DFT results

crystal, space group, system, functional, remark, result
InSiSe₃, "C2/m, No. 12", "point defect N_Se, site multiplicity 4, Wyckoff letter i, coordinates 0.14, 0, 0.92", r²SCAN+rVV10 with HSE06 band edges, -, unpaired electrons (charge +1) 0.00; unpaired electrons (charge 0) 1; unpaired electrons (charge -1) 0.00
Ga₂SiS, "I-42d, No. 122", point defect Siᵢ, r²SCAN with HSE06 band edges, -, unpaired electrons (charge +2) 0.00; unpaired electrons (charge +1) 1; unpaired electrons (charge 0) 0.00; unpaired electrons (charge -1) 1; unpaired electrons (charge -2) 0.00
magnesium cadmium sulfide Mg₂CdS₃, "Fdd2, No. 43", "point defect F_S, at (0.01, 0.08, 0.88) on the 16b Wyckoff position", r²SCAN with HSE06 band edges, -, unpaired electrons (charge +1) 0.00; unpaired electrons (charge 0) 1; unpaired electrons (charge -1) 0.00
barium nickel oxide BaNiO₂, "Cmcm, No. 63", point defect Mn_Ni, r²SCAN with HSE06 band edges, -, unpaired electrons (charge +1) 4; unpaired electrons (charge 0) 5; unpaired electrons (charge -1) 4
arsenopyrite-type rhodium diphosphide, -, "point defect O_P, crystallographic site 4e, x/a = 0.34, y/b = 0.62, z/c = 0.13", r²SCAN with HSE06 band edges, further charges may be stable, unpaired electrons (charge +1) 0.00; unpaired electrons (charge 0) 1
P-phase copper(I) tetrathiomolybdate, -, point defect P_S, r²SCAN+rVV10 with HSE06 band edges, -, unpaired electrons (charge +1) 0.00; unpaired electrons (charge 0) 1; unpaired electrons (charge -1) 0.00
Ruddlesden-Popper SrLa₂Al₂O₇, -, vanadium atom occupying an Al lattice site, r²SCAN with HSE06 band edges, -, unpaired electrons (charge +2) 0.00; unpaired electrons (charge +1) 1; unpaired electrons (charge 0) 2
ordered Ga₀.₈₇₅Al₀.₁₂₅Sb, "F-43m, No. 216", point defect Sbᵢ, r²SCAN+rVV10 with HSE06 band edges, -, unpaired electrons (charge +1) 0.00; unpaired electrons (charge 0) 1; unpaired electrons (charge -1) 0.00